DFT results

ferroelectric orthorhombic HfO2, hafnium-site strontium (Sr_Hf), spin state with total moment 0 μB for defect charge 0 and 1 μB for defect charge -1 by HISS (remark: one charge is never the lowest (negative U); this method missed its lab check) → ε(0/1-) − Ev 1.86 eV, Ec − ε(0/1-) 5.11 eV
C (Fd-3m), Pt on C's site, net spin 2 μB at charge 0 and 3 μB at charge -1, in a metastable form at charge 0 by DD-r2SCAN → ε(0/1-) − Ev 3.82 eV, Ec − ε(0/1-) 1.77 eV
cuprite (Cu2O), nitrogen–nitrogen defect pair (N_O–N_O), lowest-energy structure taken separately for each charge by HSE (remark: the spin is unsure; not checked against measurements) → ε(1+/0) − Ev 0.10 eV, pressure coefficient of the (+1/0) transition level relative to the valence band maximum -1 meV/GPa, d[EC − ε(+1/0)]/dP 25 meV/GPa
MgAl2O4 spinel, magnesium-site gold (Au_Mg) by r2SCAN with HSE06 band edges (remark: spin-orbit coupling matters here, and is left out; less sure for a partly filled d or f shell; the host's gap may be too narrow; this method missed its lab check) → ε(2+/1+) − Ev 1.14 eV, Ec − ε(2+/1+) 6.04 eV, ε(1+/0) − Ev 2.07 eV, Ec − ε(1+/0) 5.11 eV, ε(0/1-) − Ev 3.45 eV, Ec − ε(0/1-) 3.73 eV
Mg3CdTe4 (P-43m), cadmium-site phosphorus (P_Cd), atomically ordered alloy by r2SCAN+rVV10 with HSE06 band edges (remark: spin-orbit coupling matters here, and is left out; a charge may not be stable; the host's gap may be too narrow) → ε(2-/3-) − Ev 2.62 eV, Ec − ε(2-/3-) 0.14 eV
monoclinic Ga2O3, magnesium–sulfur defect pair (Mg_Ga–S_O), lowest-energy structure taken separately for each charge by r²SCAN (remark: the pair may not be bound; not checked against measurements) → ε(1+/1-) − Ev 1.13 eV, pressure coefficient of the (+1/-1) transition level relative to the valence band maximum 6 meV/GPa, d[EC − ε(+1/-1)]/dP 39 meV/GPa
orthorhombic Sb2Se3 (Pnma), Cu on Sb's site, on the 4c site with 5 Se neighbours at a mean 2.84 Å by r2SCAN+rVV10 with HSE06 band edges (remark: a charge may not be stable; less sure for a partly filled d or f shell; this method missed its lab check) → ε(1-/2-) − Ev 0.52 eV, Ec − ε(1-/2-) 0.89 eV
Pt on S's site in free-standing monolayer 1T-SnS2 by HSE (remark: such values missed their lab check) → ε(0/1-) − Ev 2.85 eV, Ec − ε(0/1-) -0.32 eV, defect level ε(0/-1) with respect to the vacuum level -4.60 eV, ε(2+/0) − Ev 0.74 eV, Ec − ε(2+/0) 1.78 eV, defect level ε(+2/0) with respect to the vacuum level -6.70 eV
wurtzite AlN, zinc–vacancy defect pair (Zn_Al–v_Al), spin state with total moment 3 μB for defect charge -1 and 2 μB for defect charge -2 by HSE (remark: the spin is unsure; the pair isn't bound at some charges) → ε(1-/2-) − Ev 2.27 eV, Ec − ε(1-/2-) 3.32 eV
α-quartz SiO2, tin–hydrogen defect pair (Sn_Si–H_i), spin state with total moment 1 μB for defect charge 0 and 0 μB for defect charge -1 by DD-r2SCAN (remark: it has rearranged away from the named sites) → ε(0/1-) − Ev 6.21 eV, Ec − ε(0/1-) 4.37 eV
orthorhombic PbZrO3, cobalt interstitial defect (Co_i) by r2SCAN with HSE06 band edges (remark: a lower state may be missing; less sure for a partly filled d or f shell; a charge may not be stable; the host's gap is unsure) → ε(1-/3-) − Ev 3.62 eV, Ec − ε(1-/3-) 0.23 eV
CH on Se's site in free-standing monolayer 1T-ZrSe2 by r2SCAN+rVV10 + spin-orbit coupling (remark: such values missed their lab check) → ε(1+/1-) − Ev -0.17 eV, Ec − ε(1+/1-) 0.86 eV, defect level ε(+1/-1) with respect to the vacuum level -6.01 eV